Calculated properties

When thermal ALD of ScSi on Sc/Si-terminated ScSi(010) (axes c < a < b) from ScCp2Cl, then SiH2Cl2 (doses: 10 Pa for 2 s then 100 Pa for 10 s, with 5 s purges) is calculated with a mean-field microkinetic model on rev-vdW-DF2 (worse than guessing on published processes) (remark: this model missed its lab check; the model has no silicide that is richer in Si; the model has no sink for the precursor's carbon, so any that stays limits growth; saturation is unsure, as dense layers rebuild the surface; no growth of ScSi, with solid SiC favoured; that may be false, as this functional puts deposition too far uphill), the net growth per cycle (GPC) of Sc at 400 °C is 0.00 atoms/nm².